Simulation summary

## Ba5B29O4 (space group C2)
DFT-r2SCAN results
total magnetic moment per atom: 0.0 μB/atom

## Rh2Al2Bi (space group Pmma)
r2SCAN+rVV10 results
total magnetic moment per atom: 0.0 μB/atom

## Fe5CoSn2 (space group Amm2), double counting: fixed, bands: r2scan, kelvin: 600
r2SCAN+DMFT at 600 K with a fixed double counting results
spectral weight on magnetic ions normalised to the total at the poorer edge of the DMFT energy gap, assigned 0 if there is no gap or a broad band sets it: 0.00 %
mean long-time local moment on iron in dynamical mean-field theory: 1.84 μB

## Pt4Ge (space group P4/mmm)
DFT-r2SCAN results
remark: the magnetic order is undecided
largest local moment: 0.24 μB
saturation magnetisation μ_0M_s: 0.04 T
absolute value of the spin polarization at E_F: 13 %
energetic preference for ferromagnetism over the lowest-lying alternative ordering: 0.0 meV per magnetic atom